{"compound": "isolated system of one neutral neon atom and one neutral thallium atom", "system": "lowest electronic state found, relative to the separate atoms", "method": "scalar-relativistic CCSD(T)", "remark": "not checked against measurements; lacks spin-orbit coupling, which matters here", "interatomic potential at 1.5 Å [eV]": 12.53, "interatomic potential at 1.6 Å [eV]": 8.347, "interatomic potential at 1.8 Å [eV]": 3.812, "interatomic potential at 2 Å [eV]": 1.790, "interatomic potential at 2.2 Å [eV]": 0.850, "interatomic potential at 2.4 Å [eV]": 0.400}
{"compound": "CH2CHCHC(ads) → CHCHCHC(ads) + H(ads) on Al-terminated Al3Ti(110)", "method": "harmonic transition-state theory on rev-vdW-DF2", "remark": "this method missed its lab check on barriers", "base-10 logarithm of the forward reaction rate constant in s⁻¹ at 200 °C": 0.2, "base-10 logarithm of the forward reaction rate constant in s⁻¹ at 300 °C": 2.6, "base-10 logarithm of the forward reaction rate constant in s⁻¹ at 400 °C": 4.2, "log10 kb (s⁻¹ per site, unit coverages) at 300 °C": 2.2}
{"compound": "stack of α-In2Se3 (fourfold side down), α-In2Se3 (fourfold side down) and α-In2Se3 (fourfold side up) (bottom to top) in AbBcA BcCaB CbAaC stacking", "system": "sites lettered from the bottom, anions in capitals", "method": "rev-vdW-DF2 with spin-orbit coupling", "remark": "not checked against measurements; rough, as the gap is nearly or fully closed", "atom-averaged electrostatic potential of layer 2 minus that of layer 1 (counting from the bottom) [mV]": -787.8, "atom-averaged electrostatic potential of layer 3 minus that of layer 2 (counting from the bottom) [mV]": 108.7}
{"compound": "BaOs4Sb12 skutterudite", "system": "r2SCAN structure", "method": "r2SCAN + Boltzmann transport with a constant mean free path", "remark": "this method missed its lab check; the bands' parts of the mean Hall coefficient nearly cancel, so unequal scattering could change even its sign", "nH(295 K) from the magnitude of the mean Hall coefficient [×10²² cm⁻³]": 1.04, "Hall mobility per nm of mean free path at 295 K [cm² V⁻¹ s⁻¹]": 1.77}
{"compound": "reaction AlCl* + H* → Al* + HCl* on Al/Ni-terminated NiAl(110)", "method": "rev-vdW-DF2", "remark": "this method missed its lab check; the top lies below the separated reactants or products", "reaction barrier referenced to the separately adsorbed reactants [eV]": 2.19}
{"compound": "cobalt disilicide (CoSi2)", "space_group": "Fm-3m, no. 225", "system": "B_i center", "method": "DFT-PBEsol", "remark": "not checked against measurements", "formation energy above that of the most favorable B site, at the Co-rich extreme where the formation energy of a native defect falls to zero [eV]": 1.58, "formation energy above that of the most favorable B site, at the Si-rich extreme where the formation energy of a native defect falls to zero [eV]": 2.44, "relative formation energy of B (most stable site = 0) at chemical potentials midway between the two limits [eV]": 2.01}
{"compound": "W adatom on a freestanding 2H-MoTe2 monolayer", "method": "DFT-HSE06", "remark": "the same atoms are lower as another defect; may be a broken-symmetry spin state; such sites, shapes and spins missed their lab check", "spin magnetic moment per supercell, charge state -1 [μB]": 5}
{"compound": "amorphous InZnO_x (In/Zn = 2/1)", "system": "In atom (neighbours O at 2.08, 2.10, 2.13, 2.18 and 2.23 Å; nearest metal In at 3.12 Å; 4.67 Å from the defect) at an O vacancy (charge +1; the missing O was bonded to 3 In; nearest metals In at 1.5 Å, In at 1.9 Å, In at 3.4 Å, Zn at 3.5 Å and In at 3.5 Å)", "method": "DFT-r2SCAN", "remark": "a learned potential made the glass; it may ionize in a larger cell; this form is never the stable one in HSE06", "s-orbital spin population in the atom's PAW sphere [electrons]": 0.004, "np↑ − np↓ within the atomic PAW sphere [electrons]": 0.002, "spin-up minus spin-down d occupation in the atom's PAW sphere [electrons]": 0.000}
{"compound": "hydroxylated ZrO2(-111) in the monoclinic phase, with 4.5 bridging OH/nm²", "system": "reaction O-H* + HfCl4 → O-HfCl3* + HCl at a full inhibitor layer of bis(dimethylamino)dimethylsilane (bound by SiMe2(NMe2)2 + H* → SiC4H12N* + C2H7N; 2.3 per nm²), less one molecule per cell,, 1.33 nm² cell, gas at 10 Pa", "method": "transition-state theory on HSE06-D3(BJ)//r2SCAN+rVV10", "remark": "not checked against measurements; with estimated vibrations", "Arrhenius activation energy Ea with the adsorbed state as initial state, T = 250 °C [eV]": 1.08, "log10 of the forward rate constant from the adsorbed state (s⁻¹) at 250 °C": 2.7, "log10 of the reverse rate constant in s⁻¹ at 250 °C": 8.0, "kB T² d ln k_des/dT for the gaseous product at 250 °C [eV]": 0.33, "log10(k_des/s⁻¹) of the gaseous product at 250 °C": 12.1, "log10 of the reactive uptake coefficient at 250 °C": 0.0}
{"compound": "low-density a-InGaZnO4 (ρ = 4.75 g/cm³)", "system": "Ga atom (bonded to 4 O; 3.52 Å from the defect) at an O vacancy (charge +2; the missing O was bonded to 1 In and 2 Ga; nearest metals Ga at 1.9 Å, Ga at 2.0 Å, In at 2.4 Å, Ga at 3.3 Å and Ga at 3.5 Å)", "method": "DFT-r2SCAN", "remark": "not checked against measurements; a learned potential made the glass; without the cell's charged background, about 0.2 eV higher per unit of positive charge; with the core hole its sign may differ", "initial-state Ga 1s core-level binding energy shift relative to the Ga average in the defect-free film [eV]": 0.75, "Ga 1s binding energy shift in the initial-state approximation, relative to the same atom without the defect [eV]": 0.74}
{"compound": "gaseous ZnH(NiPr2)", "system": "name: (diisopropylamido)hydridozinc", "method": "ωB97M-V without VV10//ωB97X-D3(BJ)", "net dipole moment [D]": 0.83}
{"compound": "WCl5 adsorbate on hydroxylated hexagonal wurtzite ZnO(10-10) with surface densities of 3.0 nm⁻² terminal OH, 3.0 nm⁻² bridging OH and 3.0 nm⁻² H2O", "system": "coverage 0.75 per nm², intact", "method": "r2SCAN+rVV10", "remark": "not checked against measurements; a bond of the surface opens", "adsorption energy (negative if bound) [eV]": -3.05}
{"compound": "CO2 adsorbed on H-terminated Si(110), with one H on each top Si atom", "system": "coverage 0.80 per nm², intact", "method": "r2SCAN+rVV10", "shortest nonbonded distance from C of the adsorbed species to Si of the substrate surface [angstrom]": 3.64, "largest adsorption-induced change in C-O bond length [angstrom]": 0.001}
{"compound": "H-atom loss on electron ionization of gaseous FeH2(CO) (products: FeH(CO)⁺ + H + 2 e⁻)", "method": "PBE0-D3(BJ)//ωB97X-D3(BJ)", "remark": "not checked against measurements; a ground state's spin is unsure", "0 K thermochemical threshold energy [eV]": 9.57}
{"compound": "one Rh atom on free-standing graphene with a divacancy whose 4 rim atoms are alternately substituted by N and O", "method": "HSE06+rVV10 on r2SCAN+rVV10 geometries", "remark": "not checked against measurements; a trap on the path costs more to leave; leaving the opening costs more", "trans-sheet penetration energy barrier measured from the as-landed position [eV]": 0.07}
{"compound": "aqueous conversion of [Ce(SO4)(OH)(H2O)6] (dodecahedral, doublet, ligand bound by 1 sulfuryl O) to [Ce(SO4)(OH)(H2O)4] (octahedral, doublet, ligand bound by 1 sulfuryl O)", "system": "balanced by liquid water; ligand, in any protonation state: sulfate", "method": "LC-ωPBE-D3(BJ)/SMD//B3LYP-D4 with no outer waters", "remark": "not checked against measurements", "standard Gibbs energy change at 25 °C [kJ mol⁻¹]": -4.4}
{"compound": "CH3CH2CHC* → CH3CHCHC* + H* on Ni/Si-terminated NiSi(111)", "method": "harmonic transition-state theory on optB88-vdW//rev-vdW-DF2", "remark": "the same calculation in rev-vdW-DF2 missed its lab check on barriers", "base-10 logarithm of the forward reaction rate constant in s⁻¹ at 200 °C": 1.8, "base-10 logarithm of the forward reaction rate constant in s⁻¹ at 300 °C": 3.8, "base-10 logarithm of the forward reaction rate constant in s⁻¹ at 400 °C": 5.2, "log10 kb (s⁻¹ per site, unit coverages) at 300 °C": 3.6}
{"compound": "HfRe2", "space_group": "P63/mmc, no. 194", "system": "r2SCAN structure", "method": "PBEsol + Boltzmann transport with a constant mean free path", "remark": "not checked against measurements", "orbital magnetoresistance with the field perpendicular to the current (three-axis average, field × mean free path = 100 T nm) [%]": 0.97, "orbital magnetoresistance with the field perpendicular to the current (three-axis average, field × mean free path = 1000 T nm) [%]": 32, "orbital contribution to the longitudinal magnetoresistance at Bλ = 100 T nm, averaged over x, y and z [%]": 0.30, "orbital contribution to the longitudinal magnetoresistance at Bλ = 1000 T nm, averaged over x, y and z [%]": 6.3}
{"compound": "hydroxylated monoclinic HfO2(-111), with 2.3 terminal OH and 2.3 bridging OH per nm²", "system": "O atom (bonded to C, and to Hf of the surface) of intact adsorbed tBuCOOH, coverage 0.76 per nm²", "method": "r2SCAN on r2SCAN+rVV10 geometries", "remark": "at best metastable, as a reacted form is lower", "ground-state partial charge on O from Bader analysis [e]": -1.27, "QTAIM charge of O in the presence of the core hole, including the hole's charge [e]": -0.74, "gain in QTAIM electron population of the adsorbate due to the core hole (exaggerates the charge transfer)": 0.15}
{"compound": "amorphous In-Ga-Zn oxide (In:Ga:Zn = 1:2:1)", "system": "O atom (bonded to 1 In and 2 Ga; 3.19 Å from the defect) at interstitial H (charge -1; as a hydroxyl; nearest metals Ga at 2.4 Å, In at 2.5 Å, Ga at 2.8 Å, Ga at 2.9 Å and In at 3.0 Å)", "method": "HSE06 on r2SCAN geometries", "remark": "such values missed their lab check; a learned potential made the glass; it may ionize in a larger cell; metals trap two of the electrons, and in HSE06 such forms are almost never as stable as charge +1; includes a lasting rearrangement of the glass", "electric quadrupole coupling constant C_Q of the O-17 nucleus [MHz]": 6.37}
{"compound": "bare Ru(0001)", "system": "reaction Hf(NMe2)4 → C8H23HfN4* + H* (by C-H scission; Hf(NMe2)4 = tetrakis(dimethylamido)hafnium) at a full inhibitor layer of butanoic acid (bound by nPrCOOH → C4H7O2* + ½ H2; 6.3 per nm²), less one molecule per cell,, 1.57 nm² cell, gas at 10 Pa", "method": "transition-state theory on rev-vdW-DF2//r2SCAN+rVV10", "remark": "not checked against measurements; with estimated vibrations", "Arrhenius activation energy Ea with the adsorbed state as initial state, T = 250 °C [eV]": 2.35, "log10 of the forward rate constant from the adsorbed state (s⁻¹) at 250 °C": -14.0, "log10 of the reactive uptake coefficient at 250 °C": -29.5}
{"compound": "amorphous SiO2 with 4.1 OH per 100 Å² of surface", "system": "reaction [C2H3O2]* + TiCl4 → Cl* + [C2H3O2]TiCl3 at a full inhibitor layer of acetic acid (bound by AcOH + OH* → C2H3O2* + H2O; 3.4 per nm²), 1.45 nm² cell", "method": "HSE06-D3(BJ)//r2SCAN+rVV10", "remark": "not checked against measurements; one patch of a glass that a learned potential made; the separated products may be too high; the slab has a lower form", "energy of the separated products relative to the separated reactants [eV]": 0.26}
{"compound": "an O vacancy near the interface of SiO2 on relaxed Si0.25Ge0.75(001)", "system": "0.1 Å into the Si0.25Ge0.75 from interface 1, total charge 0, reaction: Si-Si + H2 → Si-H + H-Si", "method": "r2SCAN+rVV10 + transition-state theory with a kT/h prefactor", "remark": "one path at one site in one model; not checked against measurements", "log10(k_reverse [s⁻¹]) at 125 °C, incl. ZPE": -6.5, "log10(k_reverse [s⁻¹]) at 400 °C, incl. ZPE": 1.6}
{"compound": "non-crystalline In–Ga–Zn oxide with [In]:[Ga]:[Zn] = 1:1:2", "system": "O vacancy (charge +1; the missing O was bonded to 2 Ga and 1 Zn; nearest metals Ga at 1.9 Å, Zn at 2.6 Å, Ga at 2.9 Å, Zn at 3.1 Å and Zn at 3.2 Å)", "method": "DFT-r2SCAN", "remark": "not checked against measurements; a learned potential made the glass; this form is never the stable one in HSE06", "rms width of the whole ESR spectrum from In, Ga and H hyperfine coupling [mT]": 81.2, "standard deviation σ of the entire In, Ga and H hyperfine pattern in ESR after removing the nucleus with the largest contribution [mT]": 7.5, "PR_spin (fraction of cell, ≈160 atoms)": 0.031}
{"compound": "Ag5/Ir(111)", "system": "lowest form found, unreacted with the surface", "method": "r2SCAN+rVV10", "remark": "this method missed its lab check", "Eb/n relative to isolated adatoms (positive = attractive) [eV]": 0.16, "adatom detachment energy (one atom, final state an isolated adatom) [eV]": 0.26, "formation energy per metal atom (reference: bulk metal) [eV]": 0.05, "E_bind per atom, free-atom reference (positive = stable) [eV]": 3.12, "reaction energy for dissociation into adsorbed fragments of 3 and 2 atoms [eV]": 0.36}
{"compound": "SiH3Br adsorbed on Si-terminated t-WSi2(112)", "method": "detailed balance with unit sticking on rev-vdW-DF2", "remark": "this method missed its lab check on binding energies", "log₁₀ of the desorption rate coefficient in s⁻¹ at 200 °C": 11.6, "log₁₀ of the desorption rate coefficient in s⁻¹ at 300 °C": 12.1, "log₁₀ of the desorption rate coefficient in s⁻¹ at 400 °C": 12.5}
{"compound": "sinoite (disilicon dinitride oxide)", "system": "Zn_Si center, charge +1, spin 3/2, about C1 symmetry, nucleus: O with 1 Si at 1.58 Å and 1 Zn at 1.81 Å, 2.97 Å from the atom with the most spin", "method": "r2SCAN on HSE06 geometries", "remark": "not fully relaxed", "oxygen-17 quadrupole coupling constant (QCC) [MHz]": -4.08, "integrated spin magnetization in the atom's Voronoi volume [electrons]": 0.081}
{"compound": "Al", "space_group": "Fm-3m", "system": "randomly placed interstitial N atoms, 2.9 per 100 lattice sites", "method": "DFT-PBEsol", "shortest N–N distance [angstrom]": 2.89, "closest N···Al contact [angstrom]": 1.86, "shortest Al–Al distance [angstrom]": 2.70}
{"compound": "2H-molybdenum disulfide", "space_group": "P63/mmc, no. 194", "system": "C_S center, 2H polytype, at the measured lattice, charge -2, atom: S with 3 Mo at 2.42 Å and 1 C at 2.76 Å, 2.8 Å from the defect", "method": "PBEsol ΔSCF on r2SCAN geometries", "remark": "such values missed their lab check, which had only other elements", "S 2p core-electron binding energy shift (ΔCEBE) relative to the pristine lattice [eV]": -1.08}
{"compound": "NH adsorbed on NH-covered Mo(110) (initial coverage 7.1 per nm²)", "system": "1.12 nm² cell", "method": "RPBE//rev-vdW-DF2", "remark": "the same calculation in rev-vdW-DF2 missed its lab check on clean surfaces; the layer rearranges into a higher form than its reference, and a lower one may exist; the layer has a lower arrangement that the search missed; the search may have missed a lower arrangement of the layer", "formation energy relative to NH3(g) and H2(g) [eV]": -0.50, "change in adsorption energy relative to the clean surface (positive = weaker binding) [eV]": 0.47}
{"compound": "gaseous C2HF", "system": "name: fluoroacetylene", "method": "ωB97X-D3(BJ)", "zero-point energy correction [eV]": 0.566, "lowest vibrational frequency in the harmonic approximation [cm-1]": 441, "largest harmonic wavenumber [cm-1]": 3497}
{"compound": "4H-silicon carbide", "space_group": "P63mc, no. 186", "system": "Va_Si center, 4H polytype, charge -3, spin 1/2, on the quasi-cubic site of Si, about Cs symmetry, nucleus: Si with 4 C at 1.84 to 1.90 Å, 1.84 Å from the atom with the most spin", "method": "PBEsol on HSE06 geometries", "remark": "a mean over unlike nuclei or directions", "integrated spin magnetization in the atom's Voronoi volume [electrons]": 0.015}